First-principles data

hexagonal F1 Se1 Y1 (space group No. 194), (10-10) facet, 10.5 Å thick layer | r²SCAN+D3(BJ) | surface energy: 1.12 J/m²
ZrCrAlC (space group P-6m2), (11-20) surface, 4.6 Å film | r²SCAN (remark: doubtful: it includes the strain energy of another functional's geometry) | surface energy: 2.05 J/m²
orthorhombic Dy-Ni-In compound DyNiIn2 (space group No. 63), (001) facet, 3.7 Å thick layer | PBEsol | surface energy: 1.33 J/m²
tetragonal Ca-Nb-Rh compound CaNbRh2 (space group No. 123), (110) facet, 4.4 Å thick layer | rVV10 | surface energy: 1.41 J/m²
Sr2NiGe (space group R3m), (11-20) surface, 8.4 Å film | HSEsol (remark: doubtful: it includes the strain energy of another functional's geometry) | surface energy: 0.72 J/m²
Mn6FeCo5 (space group Immm), (001) surface, 17.8 Å film | r²SCAN (remark: doubtful) | surface energy: 2.89 J/m²
zircon-type YbVO4, (100) facet, 3.5 Å thick layer | LDA (remark: doubtful: it includes the strain energy of another functional's geometry) | surface energy: 0.78 J/m²
orthorhombic TaNiGe (tantalum nickel germanide) (space group No. 62), (100) facet, 9.3 Å thick layer | PBEsol | surface energy: 2.92 J/m²
monoclinic As1 F6 K1 (space group No. 12), (010) facet, 11.5 Å thick layer | LDA (remark: doubtful: it includes the strain energy of another functional's geometry) | surface energy: 0.12 J/m²
tetragonal Fe-Co-Pt-Ni compound FeCo2Pt5Ni2 (space group No. 123), (110) facet, 3.8 Å thick layer | HSE06 (remark: doubtful: it includes the strain energy of another functional's geometry) | surface energy: 2.00 J/m²
monoclinic AlSb (aluminum antimonide) (space group No. 8), (010) facet, 8.0 Å thick layer | PBEsol | surface energy: 0.27 J/m²
orthorhombic Mo-Pt compound MoPt2 (space group No. 71), (001) facet, 12.4 Å thick layer | r²SCAN | surface energy: 2.46 J/m²
orthorhombic NbPtSi (niobium platinum silicide) (space group No. 62), (001) facet, 11.0 Å thick layer | r²SCAN | surface energy: 2.31 J/m²
monoclinic Sc4OsCl4 (scandium osmium chloride) (space group No. 15), (110) facet, 15.9 Å thick layer | PBEsol | surface energy: 0.19 J/m²
monoclinic Ru4NiSi5 (ruthenium nickel silicide) (space group No. 12), (100) facet, 5.9 Å thick layer | TM (remark: doubtful: it includes the strain energy of another functional's geometry) | surface energy: 2.21 J/m²
NaAg4Cl5 (space group I4/mmm), (100) surface, 5.8 Å film | r²SCAN (remark: doubtful: the cells may differ in a second way, such as a distortion that only some of them made, so their differences needn't come from the stated change) | surface energy: 0.42 J/m²
tetragonal Ta-Pd compound TaPd2 (space group No. 139), (001) facet, 12.5 Å thick layer | HSE06 (remark: doubtful: it includes the strain energy of another functional's geometry) | surface energy: 2.21 J/m²
trigonal SrAg2Te2 (strontium silver telluride) (space group No. 164), (10-11) facet, 10.6 Å thick layer | N12 (remark: doubtful: it includes the strain energy of another functional's geometry) | surface energy: 0.13 J/m²
orthorhombic Ba-Pt-Bi compound BaPtBi3 (space group No. 31), (010) facet, 19.6 Å thick layer | HSE06 (remark: doubtful: it includes the strain energy of another functional's geometry) | surface energy: 0.28 J/m²
orthorhombic Au-In-Bi compound Au3In2Bi (space group No. 63), (010) facet, 3.8 Å thick layer | r²SCAN (remark: doubtful: it includes the strain energy of another functional's geometry) | surface energy: 0.59 J/m²
hexagonal Co-Al compound Co5Al (space group No. 189), (10-10) facet, 3.7 Å thick layer | r²SCAN | surface energy: 2.59 J/m²
orthorhombic Hf-Pd-Ga compound HfPdGa2 (space group No. 62), (100) facet, 13.0 Å thick layer | rev-vdW-DF2 (remark: doubtful: it includes the strain energy of another functional's geometry) | surface energy: 1.90 J/m²
CoAg2Cu (space group R3m), (11-20) surface, 4.1 Å film | HSE06 (remark: doubtful: it includes the strain energy of another functional's geometry) | surface energy: 1.06 J/m²
orthorhombic CsRb2MgBr5 (cesium rubidium magnesium bromide) (space group No. 71), (100) facet, 7.9 Å thick layer | HISS (remark: doubtful: it includes the strain energy of another functional's geometry) | surface energy: 0.19 J/m²
GaTaO4 (space group Pnc2), (010) surface, 11.6 Å film | HSE06 | surface energy: 1.87 J/m²
trigonal TaNi2P2 (tantalum nickel phosphide) (space group No. 164), (11-20) facet, 14.6 Å thick layer | HSE06 (remark: doubtful: it includes the strain energy of another functional's geometry) | surface energy: 1.47 J/m²
cubic Pd2AgSb (palladium silver antimonide) (space group No. 225), (110) facet, 4.6 Å thick layer | r²SCAN | surface energy: 0.78 J/m²
Sn3SeTe2 (space group P-3m1), (11-20) surface, 4.4 Å film | PBEsol | surface energy: 0.26 J/m²
tetragonal Ca-Mg-Y compound CaMg5Y4 (space group No. 123), (110) facet, 10.7 Å thick layer | PET-OMAD-S (machine-learned potential) | surface energy: 0.82 J/m²
MgZnO2 (space group Pmmn), (100) surface, 9.0 Å film | PBEsol | surface energy: 1.93 J/m²
monoclinic Au1 Ba1 Sb1 Se3 (space group No. 11), (010) facet, 6.1 Å thick layer | r²SCAN+SOC (remark: doubtful: it includes the strain energy of another functional's geometry) | surface energy: 0.40 J/m²
orthorhombic Ba-Pd-Zn compound BaPdZn2 (space group No. 63), (001) facet, 11.3 Å thick layer | MACE-MPA-0 (machine-learned potential) | surface energy: 0.68 J/m²